1. the reaction Al(N(CH3)2)F2* → AlF2* + N(CH3)2* on Al/Rh-terminated RhAl(110): RPBE//rev-vdW-DF2 reaction barrier measured from the adsorbed reactant 0.86 eV, E_TS relative to the gas-phase reactant -0.39 eV
2. formation of cyclo[C(CHCH₂)CHCHCHCHCH]* and H* from cyclo[C(CHCH₃)CHCHCHCHCH]* on the Mo(321) facet: optB88-vdW//rev-vdW-DF2 (remark: the same calculation in rev-vdW-DF2 missed its lab check) reaction barrier measured from the adsorbed reactant 0.42 eV
3. the reaction CNH* → NH* + C* on Ru(10-15): rev-vdW-DF2 (remark: this method missed its lab check) reaction barrier measured from the adsorbed reactant 1.10 eV
4. NH₂(ads) → NH(ads) + H(ads) on Al₃Sc(111) with mixed Al/Sc termination: optB88-vdW//rev-vdW-DF2 (remark: the same calculation in rev-vdW-DF2 missed its lab check) reaction barrier measured from the adsorbed reactant 0.99 eV
5. SiHCl(ads) → SiCl(ads) + H(ads) on Ti₅Si₃(0001) with mixed Si/Ti termination: r²SCAN+rVV10//rev-vdW-DF2 (remark: the same calculation in rev-vdW-DF2 missed its lab check; run without spin, with rev-vdW-DF2's change with spin added; the program warned about an electronic state; the barrier may be too low, as DFT didn't follow the whole path) reaction barrier measured from the adsorbed reactant 0.81 eV
6. reaction cyclo[CH2CH2CH2CH2CH2]* → cyclo[CH2CH2CH2CH2CH]* + H* on Si-terminated C49-TiSi2(021) (axes a < c < b): RPBE//rev-vdW-DF2 (remark: the reactant is unbound in this method, so this means little) reaction barrier measured from the adsorbed reactant 1.65 eV
7. elementary step HCO* → CH* + O* on CH-precovered Ir(111) (5.8 CH/nm²), 1.03 nm² cell: rev-vdW-DF2 (remark: this method missed its lab check on clean surfaces' barriers; the barrier may be too high, as the path starts above the reactants' lowest state) reaction barrier measured from the adsorbed reactant 1.86 eV, E_a of the reverse step, with the products adsorbed apart as the reference 1.54 eV, transition-state destabilization relative to the clean surface, both energies referenced to the gas (positive = less stable) 0.74 eV
8. CH₃CH_ads → CH₂CH_ads + H_ads on aluminum-terminated Al₃Ti(110): r²SCAN+rVV10//rev-vdW-DF2 (remark: the same calculation in rev-vdW-DF2 missed its lab check) reaction barrier measured from the adsorbed reactant 1.11 eV
9. the reaction SiCl2F* → SiCl2* + F* on Si-terminated NiSi2(111): rev-vdW-DF2 (remark: this method missed its lab check) reaction barrier measured from the adsorbed reactant 1.06 eV
10. reaction MoF* → Mo* + F* on Mo/Si-terminated tetragonal MoSi2(110): rev-vdW-DF2 (remark: this method missed its lab check) reaction barrier measured from the adsorbed reactant 0.97 eV
11. AlHI₂(ads) → AlHI(ads) + I(ads) on IrAl(110) with mixed Al/Ir termination: rev-vdW-DF2 (remark: this method missed its lab check; a bond is so stretched that an adsorbate may be little more than its pieces; the barrier may be too low, as DFT didn't follow the whole path) reaction barrier measured from the adsorbed reactant 0.24 eV
12. the reaction SiN(CH3)2* → N(CH3)2* + Si* on Si-terminated NbSi2(10-12): optB88-vdW//rev-vdW-DF2 (remark: the same calculation in rev-vdW-DF2 missed its lab check; a lower path, on which other bonds change too, may exist) reaction barrier measured from the adsorbed reactant 0.82 eV
13. RhH(PF₃)₂* ⟶ Rh(PF₃)₂* + H* at the Si-terminated (011) facet of RhSi (MnP structure type, lattice constants b < a < c): rev-vdW-DF2 (remark: this method missed its lab check) reaction barrier measured from the adsorbed reactant 0.39 eV
14. CH₃C(CH₃)NH_ads → CH₃C(CH₃)N_ads + H_ads on aluminum-terminated Al₃Ta(110): r²SCAN+rVV10//rev-vdW-DF2 (remark: the same calculation in rev-vdW-DF2 missed its lab check; a structure isn't fully relaxed; the program warned about an electronic state) reaction barrier measured from the adsorbed reactant 1.09 eV, E_TS relative to the gas-phase reactant -0.26 eV
15. surface step Al(Me-amd)(C₂H₅)₂* → Al(C₂H₅)₂* + Me-amd* on the Al/Ni-terminated NiAl(110) surface, Me-amd: N,N'-dimethylacetamidinate: optB88-vdW//rev-vdW-DF2 (remark: the same calculation in rev-vdW-DF2 missed its lab check) reaction barrier measured from the adsorbed reactant 0.40 eV, E_TS relative to the gas-phase reactant -1.16 eV
16. the reaction CHOH* → CH* + OH* on Ni(111): r²SCAN+rVV10//rev-vdW-DF2 (remark: the same calculation in rev-vdW-DF2 missed its lab check) reaction barrier measured from the adsorbed reactant 0.65 eV